First-principles data

Compound & Space group & Functional & Bulk modulus [GPa] \\
\hline
hexagonal C3 N2 Nb2 Ti3 & P6$_{3}$mc, no. 186 & r2SCAN meta-GGA & 291 \\